Computed values

In5GaSb6 [C222] was studied in AM05 (remark: doubtful: it includes the strain energy of another functional's geometry), where its formation energy equals -0.10 eV per atom.

the Pd-Cu-In compound PdCuIn4 [I422] was studied in PBEsol, where its resistivity times mean free path, ρλ (along c) equals 9.912 10⁻¹⁶ Ω m², its Poisson's ratio (Hill average) equals 0.383, its longitudinal speed of sound in a polycrystal equals 3.628 km/s, its transverse speed of sound in a polycrystal equals 1.580 km/s and its elastic Debye temperature equals 197.5 K.

Within LAK, the Ta-W-Ru-Rh compound TaWRu4Rh2 [P4/mmm] (remark: doubtful: it includes the strain energy of another functional's geometry) is found to have a formation energy of -0.19 eV per atom.

Ta3TiC4 [Pmmm] was studied in HSE06, where its calculated band gap equals 0.00 eV.

Within MEAM (force field), fct FePt (+2% [100] uniaxial strain) (remark: without LO-TO splitting) is found to have a highest zone-center phonon of 229 cm⁻¹.

Within r²SCAN+D3(BJ), calcium strontium hafnium oxide (Ca2SrHf2O7) [I4/mmm] (remark: without LO-TO splitting) is found to have a highest zone-center phonon of 770 cm⁻¹.

calcium vanadium oxide (CaV2O6) [C2/m] was studied in LDA, where its volume equals 13.1 Å³ per atom.

ScBiO4 [C2/c] was studied in PET-OMat-S (machine-learned potential), where its volume equals 12.5 Å³ per atom.